Computed values

Si(100)(2×1) with 0.5 ML OH and 0.5 ML H paired on each dimer, with OH confined to one side of the row, surface Si atom (bonded to H and 2 Si, and to C of the adsorbate; 1.4 Å below the adsorbate-free surface's top heavy atom) beside reacted CH2 (inserted into a surface Si-Si bond), adsorbed at an areal density of 0.85/nm² by HSE06 ΔSCF on r2SCAN+rVV10 geometries (remark: the surface is metastable, as it has a lower form; other products may be lower) => Si 2p3/2 core ionization energy (relative to the vacuum level of the surface with no adsorbate, calibrated using one experimental peak) 104.17 eV, XPS chemical shift of Si 2p3/2 from the substrate component 0.49 eV